{"formula": "indium zinc oxide (amorphous, 1 In per 5 Zn)", "case": "Zn atom (bonded to 4 O; 2.44 Å from the defect) at interstitial H (charge +1; as a hydroxyl; nearest metals Zn at 2.2 Å, Zn at 2.4 Å, Zn at 2.4 Å, Zn at 2.7 Å and In at 2.7 Å)", "xc": "r2SCAN", "remark": "not checked against measurements; a learned potential made the glass; includes a lasting rearrangement of the glass; without the cell's charged background, about 0.2 eV higher per unit of positive charge; with the core hole its sign may differ", "Zn 1s BE shift (initial state only) vs. mean Zn BE of the defect-free film [eV]": 0.39, "initial-state chemical shift of the Zn 1s XPS binding energy from the same atom's defect-free value [eV]": 0.15}
{"formula": "indium zinc oxide (amorphous, 1 In per 2 Zn)", "case": "Zn atom (bonded to 4 O; 3.34 Å from the defect) at an O vacancy holding two H (charge 0; as two H on metals; the missing O was bonded to 2 In and 2 Zn; nearest metals Zn at 1.9 Å, In at 2.4 Å, Zn at 2.6 Å, In at 2.8 Å and Zn at 3.0 Å)", "xc": "r2SCAN", "remark": "not checked against measurements; a learned potential made the glass; with the core hole its sign may differ", "Zn 1s BE shift (initial state only) vs. mean Zn BE of the defect-free film [eV]": -0.07, "initial-state chemical shift of the Zn 1s XPS binding energy from the same atom's defect-free value [eV]": -0.05}
{"formula": "indium zinc oxide (amorphous, 2 In per 1 Zn)", "case": "Zn atom (bonded to 4 O; 3.29 Å from the defect) at an O vacancy holding one H (charge -1; as H on metal; the missing O was bonded to 3 In; nearest metals In at 1.8 Å, In at 2.1 Å, In at 2.7 Å, In at 3.5 Å and In at 3.6 Å)", "xc": "r2SCAN", "remark": "not checked against measurements; a learned potential made the glass; it may ionize in a larger cell; metals trap two of the electrons, and in HSE06 such forms are almost never as stable as charge +1; without the cell's charged background, about 0.2 eV higher per unit of positive charge; with the core hole its sign may differ", "Zn 1s BE shift (initial state only) vs. mean Zn BE of the defect-free film [eV]": -0.07, "initial-state chemical shift of the Zn 1s XPS binding energy from the same atom's defect-free value [eV]": -0.06}
{"formula": "amorphous In-Ga-Zn oxide (In:Ga:Zn = 2:1:2)", "case": "Zn atom (bonded to 4 O; 2.74 Å from the defect) at interstitial H (charge -1; as H on metal; nearest metals In at 1.8 Å, In at 2.0 Å, Zn at 2.4 Å, Zn at 2.7 Å and In at 3.2 Å)", "xc": "r2SCAN", "remark": "not checked against measurements; a learned potential made the glass; usually not the lowest form at this charge; without the cell's charged background, about 0.2 eV higher per unit of positive charge; with the core hole its sign may differ", "Zn 1s BE shift (initial state only) vs. mean Zn BE of the defect-free film [eV]": -0.07, "initial-state chemical shift of the Zn 1s XPS binding energy from the same atom's defect-free value [eV]": -0.20}
{"formula": "gallium zinc oxide (amorphous, 1 Ga per 2 Zn)", "case": "Zn atom (bonded to 4 O; 3.55 Å from the defect) at an O vacancy (charge 0; the missing O was bonded to 1 Ga and 2 Zn; nearest metals Zn at 1.6 Å, Zn at 1.6 Å, Ga at 1.6 Å, Zn at 3.3 Å and Zn at 3.4 Å)", "xc": "r2SCAN", "remark": "not checked against measurements; a learned potential made the glass; with the core hole its sign may differ", "Zn 1s BE shift (initial state only) vs. mean Zn BE of the defect-free film [eV]": -0.15, "initial-state chemical shift of the Zn 1s XPS binding energy from the same atom's defect-free value [eV]": -0.61}
{"formula": "amorphous In-Zn oxide (In:Zn = 1:3)", "case": "Zn atom (bonded to 4 O; 3.97 Å from the defect) at interstitial H (charge +1; as a hydroxyl; nearest metals Zn at 2.4 Å, Zn at 2.5 Å, Zn at 2.7 Å, In at 2.8 Å and Zn at 3.0 Å)", "xc": "r2SCAN", "remark": "not checked against measurements; a learned potential made the glass; without the cell's charged background, about 0.2 eV higher per unit of positive charge; with the core hole its sign may differ", "Zn 1s BE shift (initial state only) vs. mean Zn BE of the defect-free film [eV]": -0.17, "initial-state chemical shift of the Zn 1s XPS binding energy from the same atom's defect-free value [eV]": 0.01}
{"formula": "amorphous mixed oxide of indium, gallium and zinc in the atomic proportions 1:3:6", "case": "Zn atom (bonded to 3 O and 1 H; to 4 O without the defect; 1.76 Å from the defect) at an O vacancy holding two H (charge 0; as two H on metals; the missing O was bonded to 1 Ga and 3 Zn; nearest metals Ga at 1.6 Å, Zn at 2.1 Å, Zn at 2.2 Å, Zn at 2.7 Å and Zn at 3.4 Å)", "xc": "r2SCAN", "remark": "not checked against measurements; a learned potential made the glass; with the core hole its sign may differ", "Zn 1s BE shift (initial state only) vs. mean Zn BE of the defect-free film [eV]": 0.68, "initial-state chemical shift of the Zn 1s XPS binding energy from the same atom's defect-free value [eV]": 0.65}
{"formula": "gallium zinc oxide (amorphous, 1 Ga per 5 Zn)", "case": "Zn atom (bonded to 5 O; 3.14 Å from the defect) at an O vacancy holding one H (charge +1; as H on metal; the missing O was bonded to 4 Zn; nearest metals Zn at 1.9 Å, Zn at 2.0 Å, Zn at 2.0 Å, Zn at 2.4 Å and Zn at 3.1 Å)", "xc": "r2SCAN", "remark": "not checked against measurements; a learned potential made the glass; without the cell's charged background, about 0.2 eV higher per unit of positive charge; with the core hole its sign may differ", "Zn 1s BE shift (initial state only) vs. mean Zn BE of the defect-free film [eV]": -0.18, "initial-state chemical shift of the Zn 1s XPS binding energy from the same atom's defect-free value [eV]": 0.02}
{"formula": "amorphous-phase InGaZnO₄", "case": "Zn atom (bonded to 4 O and 1 H; to 4 O without the defect; 2.01 Å from the defect) at an O vacancy holding one H (charge -1; as H on metal; the missing O was bonded to 1 Ga and 3 Zn; nearest metals Zn at 1.6 Å, Zn at 1.8 Å, Ga at 1.9 Å, Zn at 2.0 Å and In at 3.4 Å)", "xc": "r2SCAN", "remark": "not checked against measurements; a learned potential made the glass; metals trap two of the electrons, and in HSE06 such forms are almost never as stable as charge +1; without the cell's charged background, about 0.2 eV higher per unit of positive charge; with the core hole its sign may differ", "Zn 1s BE shift (initial state only) vs. mean Zn BE of the defect-free film [eV]": 0.38, "initial-state chemical shift of the Zn 1s XPS binding energy from the same atom's defect-free value [eV]": -0.05}
{"formula": "amorphous In-Zn oxide (In:Zn = 5:1)", "case": "Zn atom (neighbours O at 1.90, 1.97, 2.10 and 2.16 Å; nearest metal Zn at 2.74 Å; 2.33 Å from the defect) at an O vacancy (charge +2; the missing O was bonded to 2 In and 1 Zn; nearest metals Zn at 2.3 Å, In at 2.5 Å, In at 2.9 Å, Zn at 3.2 Å and In at 3.2 Å)", "xc": "r2SCAN", "remark": "not checked against measurements; a learned potential made the glass; without the cell's charged background, about 0.2 eV higher per unit of positive charge; with the core hole its sign may differ", "Zn 1s BE shift (initial state only) vs. mean Zn BE of the defect-free film [eV]": 0.91, "initial-state chemical shift of the Zn 1s XPS binding energy from the same atom's defect-free value [eV]": 1.07}
{"formula": "amorphous mixed oxide of indium, gallium and zinc in the atomic proportions 2:1:3", "case": "Zn atom (bonded to 3 O; to 4 O without the defect; 2.73 Å from the defect) at interstitial H (charge -1; as a hydroxyl; nearest metals Zn at 2.5 Å, In at 2.7 Å, Zn at 2.7 Å, Zn at 2.8 Å and In at 3.1 Å)", "xc": "r2SCAN", "remark": "not checked against measurements; a learned potential made the glass; metals trap two of the electrons, and in HSE06 such forms are almost never as stable as charge +1; includes a lasting rearrangement of the glass; without the cell's charged background, about 0.2 eV higher per unit of positive charge; with the core hole its sign may differ", "Zn 1s BE shift (initial state only) vs. mean Zn BE of the defect-free film [eV]": 0.72, "initial-state chemical shift of the Zn 1s XPS binding energy from the same atom's defect-free value [eV]": 0.53}
{"formula": "amorphous In-Ga-Zn oxide (In:Ga:Zn = 3:2:1)", "case": "Zn atom (bonded to 4 O and 1 H; to 4 O without the defect; 1.82 Å from the defect) at interstitial H (charge -1; as H on metal; nearest metals Ga at 1.6 Å, Zn at 1.8 Å, Ga at 2.9 Å, Ga at 3.2 Å and In at 3.4 Å)", "xc": "r2SCAN", "remark": "not checked against measurements; a learned potential made the glass; usually not the lowest form at this charge; without the cell's charged background, about 0.2 eV higher per unit of positive charge; with the core hole its sign may differ", "Zn 1s BE shift (initial state only) vs. mean Zn BE of the defect-free film [eV]": 0.14, "initial-state chemical shift of the Zn 1s XPS binding energy from the same atom's defect-free value [eV]": -0.01}
{"formula": "gallium zinc oxide (amorphous, 1 Ga per 1 Zn)", "case": "Zn atom (bonded to 4 O; 3.58 Å from the defect) at interstitial H (charge -1; as H on metal; nearest metals Zn at 1.6 Å, Zn at 1.8 Å, Ga at 2.8 Å, Zn at 2.9 Å and Zn at 2.9 Å)", "xc": "r2SCAN", "remark": "not checked against measurements; a learned potential made the glass; usually not the lowest form at this charge; without the cell's charged background, about 0.2 eV higher per unit of positive charge; with the core hole its sign may differ", "Zn 1s BE shift (initial state only) vs. mean Zn BE of the defect-free film [eV]": 0.08, "initial-state chemical shift of the Zn 1s XPS binding energy from the same atom's defect-free value [eV]": -0.03}
{"formula": "amorphous mixed oxide of indium, gallium and zinc in the atomic proportions 5:1:6", "case": "Zn atom (bonded to 4 O; 3.53 Å from the defect) at an O vacancy with one H 2.7 Å away (charge -1; as H on metal; the missing O was bonded to 2 In and 2 Zn; the metals nearest to the vacant site are In at 1.7 Å, Zn at 1.9 Å, In at 2.0 Å, Zn at 2.7 Å and Ga at 3.6 Å)", "xc": "r2SCAN", "remark": "not checked against measurements; a learned potential made the glass; it may ionize in a larger cell; metals trap two of the electrons, and in HSE06 such forms are almost never as stable as charge +1; without the cell's charged background, about 0.2 eV higher per unit of positive charge; with the core hole its sign may differ", "Zn 1s BE shift (initial state only) vs. mean Zn BE of the defect-free film [eV]": 0.91, "initial-state chemical shift of the Zn 1s XPS binding energy from the same atom's defect-free value [eV]": 0.01}
{"formula": "amorphous mixed oxide of indium, gallium and zinc in the atomic proportions 1:3:2", "case": "Zn atom (bonded to 4 O; to 5 O without the defect; 2.38 Å from the defect) at an O vacancy (charge +2; the missing O was bonded to 1 In, 2 Ga and 1 Zn; nearest metals In at 2.0 Å, Ga at 2.3 Å, Zn at 2.4 Å, Ga at 2.4 Å and In at 2.7 Å)", "xc": "r2SCAN", "remark": "not checked against measurements; a learned potential made the glass; includes a lasting rearrangement of the glass; without the cell's charged background, about 0.2 eV higher per unit of positive charge; with the core hole its sign may differ", "Zn 1s BE shift (initial state only) vs. mean Zn BE of the defect-free film [eV]": 0.00, "initial-state chemical shift of the Zn 1s XPS binding energy from the same atom's defect-free value [eV]": 0.22}
{"formula": "indium zinc oxide (amorphous, 1 In per 1 Zn)", "case": "Zn atom (bonded to 4 O; 3.29 Å from the defect) (the higher in shift of 2 such) at an O vacancy with one H 2.0 Å away (charge -1; as H on metal; the missing O was bonded to 1 In and 3 Zn; the metals nearest to the vacant site are In at 1.6 Å, Zn at 1.9 Å, Zn at 2.1 Å, Zn at 2.6 Å and Zn at 3.3 Å)", "xc": "r2SCAN", "remark": "not checked against measurements; a learned potential made the glass; it may ionize in a larger cell; metals trap two of the electrons, and in HSE06 such forms are almost never as stable as charge +1; without the cell's charged background, about 0.2 eV higher per unit of positive charge; with the core hole its sign may differ", "Zn 1s BE shift (initial state only) vs. mean Zn BE of the defect-free film [eV]": 0.29, "initial-state chemical shift of the Zn 1s XPS binding energy from the same atom's defect-free value [eV]": -0.01}